Calculated properties

When the reactant complex (RC) for the addition reaction MoO₂Br₂ + HCOOH → MoO(HCOO)(OH)Br₂ in the gas phase (2S+1 = 1) is calculated with ωB97X-D3(BJ), the r(H–O) of the scissile bond is 0.99 angstrom, the Mayer bond order (MBO) of the H–O bond cleaved during the reaction is 0.92, the d(Mo–O) for the bond formed by the reaction is 2.46 angstrom, the Mayer bond order of the new Mo–O bond made by the reaction is 0.23, the d(H–O) for the bond formed by the reaction is 1.79 angstrom and the Mayer bond order of the new H–O bond made by the reaction is 0.06. We ran LAK with a full core hole on r2SCAN geometries on an O atom (of a hydroxyl; neighbours Zn at 2.07 Å (which has 4 O), In at 2.13 Å (6 O), In at 2.19 Å (5 O); H at 0.998 Å; 1.0 Å from the defect) at interstitial H (charge +1; as a hydroxyl; nearest metals Zn at 2.4 Å, Zn at 2.4 Å, In at 2.5 Å, In at 2.6 Å and Ga at 2.7 Å) in amorphous oxide with a metal composition of In:Ga:Zn = 2:1:2 (remark: such values missed their lab check; a learned potential made the glass) and found that its chemical shift of the O K absorption edge onset vs. the same atom with the defect absent is 2.31 eV and its O K-edge XANES centroid shift (same atom, with defect minus without) is 1.43 eV. We ran G0W0@ωB97X-D3(BJ)//ωB97X-D3(BJ) on gaseous HNC (name: hydrogen isocyanide) and found that its binding energy of the occupied level numbered 1 from the HOMO, degenerate sets counted once is 12.3 eV and its binding energy of the occupied level numbered 2 from the HOMO, degenerate sets counted once is 14.1 eV. We ran optB88-vdW//rev-vdW-DF2 on the reaction Mo(N(CH3)2)4* → Mo(CH3NCH2)(N(CH3)2)3* + H* on Si-terminated Mo5Si3(110) (remark: the same calculation in rev-vdW-DF2 missed its lab check) and found that its ETS − EIS, with the adsorbed reactant as initial state is 1.05 eV and its transition-state energy referenced to the vapor-phase reactant is -1.54 eV. When the reaction Ge-Ge + NH3 → Ge-NH2 + H-Ge of one molecule with one Ge-Ge bond in GeSe with an amorphous structure (minimum over the sampled bonds of this type) is calculated with r2SCAN on r2SCAN+rVV10 geometries (remark: barely checked against measurements; a learned potential made the glass; probably about 0.2 eV too low, to judge by coupled cluster on molecules), the E(TS) − E(free molecule) − E(empty glass) is 1.26 eV. We ran HSE06 ΔSCF on r2SCAN+rVV10 geometries on an O atom (in Cl2HOTi; bonded to H and Ti, and to Ga of the surface) of the adsorbed product of the step O-TiCl3* + H2O → O-TiCl2(OH)* + HCl (earlier: TiCl4 binds at O-H and loses Cl as HCl) on amorphous InGaZnO₄ bearing 6.9 OH groups per square nanometer (areal coverage of 0.86 per square nanometer) (remark: its lab check passed, but had no case like this; one small patch, and a learned potential made the glass; the surface is metastable, as it has a lower form; the product may have lower forms) and found that its binding energy Eb of the oxygen 1s level with respect to the vacuum level of the surface without adsorbates (calibrated to one measured line) is 537.36 eV and its O 1s relative binding energy (substrate line set to zero) is 2.82 eV. We ran B2GP-PLYP-D3(BJ)//ωB97X-D3(BJ) on the gas-phase dissociative ionization e⁻ + Sc(NMe2)2(OH) → Sc(NMe2)2 + OH⁺ + 2 e⁻ (remark: not checked against measurements) and found that its thermochemical threshold at 0 K is 18.52 eV. We ran LC-ωPBE-D3(BJ)/SMD//B3LYP-D4 on the aqueous cleavage of the Si-N bond of Si(SiH3)3-NHSiH3 (a cluster model of silicon-rich nitride) by acid hydrolysis with H3O⁺ (extra explicit waters: 3, etchant: 1 M, mechanism: associative) (remark: this method missed its lab check) and found that its complexation free energy at 25 °C (reactant complex minus separated reactants) is 20.5 kJ mol⁻¹, its ΔG of the adduct intermediate with respect to the separate reactants at 25 °C is 31.1 kJ mol⁻¹ and its ΔG of the product complex vs. separated reactants (25 °C) is -15.5 kJ mol⁻¹. We ran r2SCAN on HSE06 geometries on Sc on Hf's site next to a vacancy of O in HfO2 (Pca21) (charge +2, spin 1/2, on the O site with 3 Hf at a mean 2.10 Å, about C1 symmetry, nucleus: O with 2 Hf at 2.15 to 2.24 Å and 1 Sc at 2.26 Å, with the most spin) (remark: the electron may be partly the host's own) and found that its oxygen-17 quadrupole coupling constant (QCC) is -11.5 MHz and its net spin within the atom's Voronoi cell is 0.705 electrons. When an Al atom (bonded to 3 C, and to O of the surface) of intact adsorbed AlEt3 on pristine MgO(100) (areal coverage of 0.71 per square nanometer) is calculated with HSE06 ΔSCF on r2SCAN+rVV10 geometries (remark: not checked against measurements), the binding-energy shift of the Al 2p3/2 photoelectron peak relative to the Al site with 3 Al–C bonds in the gas-phase AlEt3 precursor is -2.38 eV. When a C atom (bonded to H, 2 C and Mg; one of 6 alike) of intact adsorbed MgCp2 on amorphous SiO₂ bearing 4.1 OH groups per square nanometer (areal coverage of 0.69 per square nanometer) is calculated with r2SCAN ΔSCF on r2SCAN+rVV10 geometries (remark: not checked against measurements; one small patch, and a learned potential made the glass; the surface is metastable, as it has a lower form; partly dissociated, with a bond stretched by over 18%), the chemical shift of the C 1s binding energy against C with H, 2 C and Mg neighbours in magnesocene vapour is -0.78 eV and the initial-state component of the C 1s core-level binding energy shift, referenced to C bonded to H, 2 C and Mg in isolated gas-phase MgCp2 is 0.03 eV. When a substitutional carbon impurity at the silicon site neighboring a nitrogen vacancy defect in β-silicon nitride (N sublattice position coordinated by 3 Si atoms, mean separation 1.73 Å, total spin magnetization 1 μB (charge state +2), 0 μB (charge state +1)) is calculated with DD-r2SCAN (remark: one charge is never the lowest (negative U); such values missed their lab check), the ΔE_rel at q = +2, initial geometry q = +1 is 1.49 eV, the Huang–Rhys S of the final charge state +2 after a vertical transition at the geometry of charge state +1 is 38, the energy of the effective phonon mode at charge +2, 1D configuration coordinate for the +2/+1 transition is 35 meV, the ΔE_rel at q = +1, initial geometry q = +2 is 1.79 eV, the Huang–Rhys S of the final charge state +1 after a vertical transition at the geometry of charge state +2 is 35 and the energy of the effective phonon mode at charge +1, 1D configuration coordinate for the +2/+1 transition is 47 meV. We ran r2SCAN on a substitutional zinc impurity at the gallium site neighboring the hydrogen interstitial in CuAu-type In₀.₅Ga₀.₅As (In and Ga in alternate (001) planes (the real alloy is mostly random), charge 0, atom: Zn with 3 As at 2.39 to 2.42 Å, part of the defect) and found that its ground-state partial charge on zinc from Bader analysis is 0.56 e. When gaseous Mo(CH2CHCH2)3(HCOO) is calculated with ωB97X-D3(BJ), the μ is 1.04 D. We ran CCSD(T)//ωB97X-D3(BJ) on the gas-phase dissociative electron attachment e⁻ + Te(NH2)(OtBu) → Te(NH2)⁻ + OtBu (remark: not checked against measurements) and found that its thermochemical threshold at 0 K is 0.90 eV. We ran ωB97X-D3(BJ) (ωB97X-V for some structures) on the vapor-phase conversion of MoF₅ to Mo(N(CH₃)₂)F₄ by ligand exchange with SiH₃N(CH₃)₂ (byproduct SiH₃F) and found that its activation entropy ΔS‡ at 298 K and 1 bar for the doublet pathway from isolated reactants is -213.3 J/(mol K) and its ZPE contribution to ΔH‡ relative to the separated reactants on the doublet surface is 9.8 kJ mol⁻¹. When XeF₂ adsorbate on the clean (111) surface of aluminum (coverage 0.91 per nm², reacted: split into Xe (unbound) and 2 × F (on Al), 2 Xe-F bonds opened) is calculated with r2SCAN+rVV10, the ΔEc,nl on adsorption (nonlocal dispersion term) is -0.13 eV. We ran transition-state theory on PBEsol on a lone Ni adatom on stepped Rh(111) at the B step (triangular microfacet) (remark: the same calculation in r2SCAN+rVV10 missed its lab check on barriers) and found that its intralayer hop rate per path on the terrace, 25 °C is 2.8e+09 s⁻¹, its intralayer hop rate per path on the terrace, 100 °C is 1.1e+10 s⁻¹ and its intralayer hop rate per path on the terrace, 250 °C is 5.2e+10 s⁻¹. When a substitutional osmium impurity at the titanium site in TiC (titanium monocarbide) (Fm-3m, #225) (element-rich limits at μi = μi(pure element) or where a vacancy formation energy reaches zero, other compounds neglected) is calculated with optB86b-vdW on r2SCAN geometries (remark: not checked against measurements), the solution energy of Os under Ti-rich conditions, relative to bulk Os is 2.08 eV and the solution energy of Os under C-rich conditions, relative to bulk Os is 1.22 eV. When a substitutional arsenic impurity at the nitrogen site neighboring a substitutional manganese impurity at the gallium site in hexagonal gallium(III) nitride (charge 0, spin 2, about C3v symmetry, nucleus: As with 3 Ga at 2.30 Å and 1 Mn at 2.31 Å, part of the defect, 2.31 Å from the atom with the most spin) is calculated with HSE06 (remark: the isotropic part lacks core polarization; in a test radical the isotropic part was over 25% off the all-electron value), the ⁷⁵As hyperfine principal component A1 (ordered by increasing magnitude) is -37.3 MHz, the intermediate-magnitude principal value of the ⁷⁵As hyperfine tensor is -37.3 MHz and the ⁷⁵As hyperfine principal component Azz (largest in magnitude) is -100 MHz. When Ir(acac)3* -> Ir(CH₃C(O)CC(CH₃)O)(acac)2* + H* on Ir(211), acac precoverage 1.1 per nm² (1.82 nm² cell, acac: acetylacetonate) is calculated with r2SCAN+rVV10//rev-vdW-DF2 (remark: the same calculation in rev-vdW-DF2 missed its lab check on clean surfaces' barriers; any barrier to entering the layer is left out), the transition-state energy referenced to the vapor-phase reactant is -2.39 eV. We ran r2SCAN on r2SCAN+rVV10 geometries on the adsorbed product of the step S-H* + TiCl4 → S-TiCl3* + HCl on Ge(100)-(2×1) with one SH and one H coadsorbed on each dimer in a non-alternating arrangement along the row (areal coverage of 0.78 per square nanometer) (remark: the product may have lower forms) and found that its change in vacuum level on adsorption (after minus before) is 0.16 eV. We ran r2SCAN on defect complex of Al_In and F near the interface of amorphous HfO₂ on amorphous In₂O₃ (6.7 Å into the a-In₂O₃ from interface 1) (remark: one site in one model; includes a wider rearrangement of the stack; not checked against measurements) and found that its binding energy relative to interstitial F 5.8 Å into amorphous In₂O₃, bound positive, Fermi level at the amorphous In₂O₃ valence band edge is 1.60 eV, its fluorine binding energy with respect to interstitial F 5.8 Å into amorphous In₂O₃ (positive = bound), Fermi level in the middle of the amorphous In₂O₃ band gap is 0.48 eV and its binding energy (positive if bound) relative to interstitial F 5.8 Å into the amorphous In₂O₃, Fermi level at the CBM of amorphous In₂O₃ is -0.14 eV. We ran r2SCAN on BP (F-43m) (in tension along [111], other stresses relaxed) and found that its ρv² of the slowest elastic wave at 15% elongation is 14.2 GPa.